Formula, Space group, Case, Theory, Remark, Result
PCH3 on the Al-terminated (001) surface of θ-phase CuAl2, -, -, r2SCAN+rVV10//rev-vdW-DF2, the same calculation in rev-vdW-DF2 missed its lab check, "E_form (ref. CH4(g), PH3(g), H2(g)) -0.90 eV"
substrate-free (100) film of beta-Ga2O3 (C2/m) made up of 6 cationic layers, -, "indexed on a 12.2 × 3.0 × 5.8 Å cell, 2×1 cell, with 2 × (O replaced by 2 F) on each face per 35 Å² cell", r2SCAN+rVV10, not checked against measurements, "effective coordination number (ECoN) of cation layer 1, counted from the surface (average of the two surfaces) 4.6; effective coordination number (ECoN) of cation layer 2, counted from the surface (average of the two surfaces) 4.9; effective coordination number (ECoN) of cation layer 3, counted from the surface (average of the two surfaces) 4.9"
Sr-site-substituted SrTiO3 in the perovskite structure (1 Ba per 4 f.u.), -, "stress-free, space group Pm", r2SCAN+rVV10, not checked against measurements; a lower form of the perovskite cell exists, calculated bandgap energy 2.4 eV
Hf0.75Zr0.25O2 in the antipolar orthorhombic Pbca structure with a non-compensated O vacancy content of 4.69% (per O site), -, "fully relaxed, single Hf24Zr8O61 SQS", r2SCAN, not checked against measurements, energy above the polar orthorhombic phase (Pca2_1) -14.9 meV per formula unit
clean tungsten (110) surface, -, "reaction C7H5O* + H2O → benzaldehyde + OH* at a full inhibitor layer of benzaldehyde (bound by benzaldehyde → C7H5O* + ½ H2; 2.0 per nm²), 1.48 nm² surface unit cell", RPBE//r2SCAN+rVV10, r2SCAN+rVV10 missed its lab check on layers' densities and losses, "transition-state energy referenced to the reactants at infinite separation 0.74 eV; adsorbed-product state energy with respect to the isolated reactants -0.52 eV; ΔE, separated reactants → separated products 1.33 eV; reaction energy from the separated reactants to the separated products, with the surface annealed 1.04 eV; E_des of the gaseous product 1.85 eV"
gas-phase dissociative ionization e⁻ + SnMeCl3 → SnCl3⁺ + CH3 + 2 e⁻, -, -, PBE0-D3(BJ)//ωB97X-D3(BJ), not checked against measurements, thermochemical reaction threshold ΔE(0 K) 11.50 eV
"180° polarization domain wall on the (100) plane of orthorhombic ZrO2 (space group No. 29, Pca2_1)", -, "at -1% biaxial strain transverse to the polar axis, keeping the tetragonal pattern with the polar layers in register", r2SCAN+rVV10, -, ⟨d(Zr)⟩ in the domain interior 2.151 Å; average zirconium bond length at the domain wall 2.147 Å; average bond distance around Zr in the transition state of domain-wall migration 2.156 Å
HF attack on a Si(SiH3)2(OH)-GeH3 cluster representing SiGe with Si–Ge bond rupture in aqueous medium, -, "3 added explicit waters, c(etchant) = 1 mol/L, along the associative path", ωB97M-V/SMD//B3LYP-D4, this method missed its lab check; ωB97M-V's barriers for Ge and SiGe are far above those from measured etch rates, gas-phase electronic contribution to ΔG‡ at 25 °C 68.0 kJ/mol; implicit solvation contribution to the free energy barrier at 25 °C -50.8 kJ/mol; vibrational zero-point term in the activation Gibbs energy at T = 25 °C 5.0 kJ/mol; thermal enthalpy term in the activation free energy at 25 °C 0.0 kJ/mol; entropic barrier −TΔS‡ at 25 °C 50.9 kJ/mol
GaAs (space group F-43m) doped with Zn to 1.4×10²¹ cm⁻³ (6.25% substitution of Ga), -, "neutral dopants arranged periodically, fixed undoped r2SCAN cell, without spin-orbit interaction", TASK on r2SCAN geometries, the same calculation in HSE06 missed its lab check, calculated doping-induced band gap change between the host-like band edges 0.002 eV
gas-phase reaction Ti(nPr)4 → Ti(nPr)3 + nPr, -, -, CCSD(T)//PBE0-D3(BJ), -, bond dissociation energy at 298 K (as an enthalpy) 261.9 kJ/mol
SiO2-on-silicon system with (110) substrate orientation, -, Si atom (bonded to 3 O at 1.60 to 1.64 Å and 1 Si at 2.42 Å; 1.2 Å from the defect's centre; 1.8 Å into the amorphous SiO2 from the interface) at an O vacancy (charge 0; 0.6 Å into the amorphous SiO2 from the interface) in a stack, HSE06 ΔSCF, atoms' shifts narrowly missed their lab check; one small model of the interface; the frozen core made Si's shifts 12% too large in test molecules; includes this model's interface dipole, Si 2p binding energy minus its mean over interior atoms of the silicon without the defect 2.60 eV
the reaction cyclo[CCCH2CHCCHCHCH2]* → cyclo[CCCH2CHCCCHCH2]* + H* on Rh(211), -, -, optB88-vdW//rev-vdW-DF2, the same calculation in rev-vdW-DF2 missed its lab check, barrier height from the adsorbed reactant to the transition state 0.31 eV
HfZrO4, "Pc, No. 7", "interstitial H atom complexed with an interstitial H atom, polar orthorhombic phase, Hf and Zr in alternate (001) planes, charge -1, spin 1/2, about C1 symmetry, nucleus: O with 1 H at 2.02 Å, 2 Hf at 2.06 to 2.07 Å and 1 Zr at 2.25 Å, 2.25 Å from the atom with the most spin", PBEsol on HSE06 geometries, this charge is never the stable one, isotropic ¹⁷O hyperfine constant A_iso -15.1 MHz; ¹⁷O anisotropic HFCC A_aniso (A∥ = A_iso + 2A_aniso) -2.99 MHz; ¹⁷O quadrupole coupling constant 1.25 MHz; atomic spin population (Voronoi partitioning) 0.021 electrons
Ta_4 cluster adsorbed on bare tetragonal W2N(001) adopting the β-Mo2N structure, -, "lowest-energy isomer identified, without surface reaction", r2SCAN+rVV10, "this method missed its lab check; rests on an intact structure that is metastable against reacting with the surface; the slab's magnetism may be an artefact; the surface is metastable, as it has a lower form", energy released per atom when isolated adatoms aggregate into the cluster (positive if exothermic) 0.79 eV; dissociation energy for loss of one atom as an isolated adatom 1.49 eV; excess energy per atom relative to the bulk metal 0.79 eV; E_b/n relative to isolated gas-phase atoms (positive = bound) 7.51 eV; dissociation energy into adsorbed 2-atom and 2-atom clusters 2.07 eV
AlN(10-10) fully covered with Al–NH2 and N–H groups (one adsorbate per top-layer Al or N), -, "band of the antisymmetric deformation of CH3 bonded to C (mixed with the antisymmetric deformation of CH3 bonded to N; scissor of CH2 bonded to C and N; 5 modes per cell) at the reacting site after the step N-H* + Hf(NEtMe)4 → N-Hf(NEtMe)3* + HNEtMe, 0.9 nm² supercell", r2SCAN+rVV10, noisy force constants; the product may have lower forms, contribution of the assigned motion to the band 65 %
*AlBrI → *AlBr + *I on Al3Ta(110) (Al-terminated), -, -, harmonic transition-state theory on r2SCAN+rVV10//rev-vdW-DF2, the same calculation in rev-vdW-DF2 missed its lab check on barriers, decadic logarithm of the forward rate coefficient in s⁻¹ at 200 °C 5.4; decadic logarithm of the forward rate coefficient in s⁻¹ at 300 °C 6.6; decadic logarithm of the forward rate coefficient in s⁻¹ at 400 °C 7.5
clean anatase TiO2(101) surface, -, "ordered monolayer of the amine C4H11N (R-NH2 → RNH2*, R = butyl), coverage 5.17 molecules nm⁻², 2 per surface cell", rev-vdW-DF2, this kind of calculation missed its lab check, "monolayer height, measured from the uncoated surface's highest atom to the molecules' highest atom with H omitted 6.1 Å"
CuAl, C2/m, "(111) surface, outer planes as cut: Cu2/Al/Al/Cu at depths of 0.0/0.3/0.4/1.1 Å, axes: 12.1 × 4.1 × 6.9 Å", rev-vdW-DF2, not checked against measurements, workfunction 4.6 eV
the gas-phase reaction Si(nPr)(OMe)3 + NH3 → Si(nPr)(NH2)(OMe)2 + MeOH, -, -, r2SCAN-D4//PBE0-D3(BJ), not checked against measurements, ΔH_rxn at 298 K 49.3 kJ/mol
RuSi, "Pm-3m, No. 221", "freestanding 0.76-nm-thick (111)-oriented thin film, 9 atomic planes thick, silicon outermost on each side", PBEsol + non-self-consistent spin-orbit coupling on rescaled r2SCAN geometries, -, "electronic density of states at the Fermi energy, N(E_F) 0.420 states/(eV atom)"
InGaZnO4, "P2/m, No. 10", "S at the O position, no cation disorder, lowest-energy defect geometry at each charge", r2SCAN, not checked against measurements, "relaxation volume in charge state 0 14.0 Å3; rate of change of formation energy with (001) in-plane biaxial tensile strain at charge 0 -17 meV/%; dE_f/dε (uniaxial stress ∥ [100], tensile ε > 0, q = 0) -8 meV/%"
isolated neutral Cr–In atom pair, -, "lowest-energy electronic solution found, vs. two non-interacting atoms", scalar-relativistic Hartree-Fock, not checked against measurements, interaction energy at a separation of 1.2 Å 71.90 eV; interaction energy at a separation of 1.3 Å 48.85 eV; interaction energy at a separation of 1.4 Å 33.25 eV; interaction energy at a separation of 1.5 Å 22.82 eV; interaction energy at a separation of 1.6 Å 15.80 eV; interaction energy at a separation of 1.8 Å 7.591 eV
bond scission of adsorbed CH3CH2CH2CH2 that gives CH3CH2CH2CH* and H* on iridium (111), -, -, harmonic transition-state theory on RPBE//rev-vdW-DF2, -, "decadic logarithm of the forward rate coefficient in s⁻¹ at 200 °C 10.3; decadic logarithm of the forward rate coefficient in s⁻¹ at 300 °C 10.8; decadic logarithm of the forward rate coefficient in s⁻¹ at 400 °C 11.1; log10(k_rev/s⁻¹) at 300 °C, per site at unit coverages 8.6"
"In-Ga-Zn oxide (amorphous, 1:4:1 metal atomic ratio)", -, "Ga atom (with a share of the trapped electrons; neighbours O at 1.90, 1.91 and 1.98 Å; nearest metal Ga at 2.67 Å; 1.31 Å from the defect) at an O vacancy (charge 0; the missing O was bonded to 1 In and 2 Ga; nearest metals Ga at 1.3 Å, Ga at 1.7 Å, In at 2.5 Å, Ga at 3.1 Å and Ga at 3.4 Å)", HSE06 on r2SCAN geometries, "such values missed their lab check; a learned potential made the glass; the sign means little, as η is near 1", ⁷¹Ga QCC (C_Q) 27.9 MHz; η (EFG) 0.88
Cu, Fm-3m, As on Cu's site at the extrinsic stacking fault on (111), r2SCAN, this method missed its lab check, Δγ per 1% of sites (dilute random solution estimate) -13.2 mJ/m²
"loss of one H atom from adsorbed CH3CH(CH2)CH3 to the Al/Ir-terminated IrAl(110) surface, leaving CH3C(CH2)CH3* and H*", -, -, r2SCAN+rVV10//rev-vdW-DF2, the same calculation in rev-vdW-DF2 missed its lab check, barrier height from the adsorbed reactant to the transition state 0.48 eV
Si(110) surface with all other surface sites capped by H, -, "reaction AsH3(g) → AsH2* + H* (dissociative adsorption; AsH2 goes to the Si atom and H to the Ge atom) at two bonded surface atoms (bare Si and bare Ge), surface cell area 1.25 nm²", transition-state theory on r2SCAN+rVV10, this method missed its lab check on barriers, "log10 r (r in s⁻¹ per free site), from the gas phase at 1 Torr and 400 °C 4.0; log10 r (r in s⁻¹ per free site), from the gas phase at 1 Torr and 600 °C 3.7; log10 r (r in s⁻¹ per free site), from the gas phase at 1 Torr and 800 °C 3.5; log10 r (r in s⁻¹ per free site), from the gas phase at 1 Torr and 1000 °C 3.4; log10 of the rate constant in s⁻¹ from the adsorbed state at 400 °C 9.1; log10 of the rate constant in s⁻¹ from the adsorbed state at 600 °C 9.9"
"dehydrated amorphous SiO2 with 1.4 free OH groups per nm² and strained, exposed Si atoms", -, "reaction SiMe3(NMe2) → SiMe3* + NMe2* (opening one of the surface's Si-O bonds; SiMe3(NMe2) = (dimethylamino)trimethylsilane), 1.45 nm² surface unit cell, gas-phase pressure of 10 Pa", transition-state theory on r2SCAN+rVV10, this method missed its lab check on sticking probabilities; a lower path may exist; an unconfirmed saddle; one patch of a glass that a learned potential made; the slab has a lower form; with estimated vibrations, "Arrhenius activation energy of the surface reaction starting from the adsorbed state at 250 °C 0.91 eV; log10 of the pre-exponential factor for the reaction from the adsorbed state in s⁻¹ at 250 °C 14.8; log10 of the rate constant from the adsorbed state in s⁻¹ at 250 °C 6.0; log10 k_r (reverse reaction, k_r in s⁻¹) at 250 °C -13.0; log10 of the probability of reaction per gas-surface collision at 250 °C 0.0"
CH3CH(CH3)CH(CH3)CH3 adsorbed on the Al-terminated RuAl(100) surface, -, -, optB88-vdW//rev-vdW-DF2, the same calculation in rev-vdW-DF2 missed its lab check, "E_ad (negative = bound) -0.61 eV; E_f (vs. CH4(g), H2(g)) 2.56 eV"
O vacancy in the near-interface region of amorphous Al2O3 on (001)-oriented bixbyite In2O3, -, "2.4 Å into the bixbyite In2O3 from interface 1, total charge 0, reaction: the O vacancy + H2 → 2 H on its cations", HSE06, one path at one site in one model; not checked against measurements, initial-state energy relative to the isolated neutral site and gas-phase H2 1.48 eV; apparent reaction barrier measured from the isolated neutral site and gaseous H2 1.91 eV
gaseous Ru(OH)⁻, -, "quintet, anion of: hydroxoruthenium", r2SCAN-D4//ωB97X-D3(BJ), "the triplet is spin-contaminated, so the true gap may differ much; a ground state's spin is unsure", relative electronic energy of the triplet (quintet = 0) 0.23 eV
β-Si3N4(0001) with 6.0 × 10¹⁴ cm⁻² OH and 6.0 × 10¹⁴ cm⁻² NH, -, "(ethylcyclopentadienyl)(pyrrolyl)ruthenium adsorbed, 1.50 nm² surface unit cell", transition-state theory on ωB97M-V//r2SCAN+rVV10, not checked against measurements; the slab has a lower form, molecular desorption activation energy from the local Arrhenius slope at 250 °C 0.97 eV; log10(k_des/s⁻¹) for molecular desorption at 150 °C 6.6; log10(k_des/s⁻¹) for molecular desorption at 250 °C 8.9; log10(k_des/s⁻¹) for molecular desorption at 350 °C 10.4; log10(k_des/s⁻¹) for molecular desorption at 450 °C 11.4